DFT results

DFT-r2SCAN run on ErCu4Au(111) surface (F-43m, #216), outermost layer Au, subsurface Cu and, on the other side, outermost layer 3 Cu, subsurface Er finished: average surface energy = 1.55 J m-2, mean surface stress (f_xx + f_yy)/2 (tension positive) = 0.8 N/m
r2SCAN+rVV10 run on CuSbS3 (R-3), (01-12) surface, ending in S over Sb, from the bulk band edges finished: ionization potential = 5.38 eV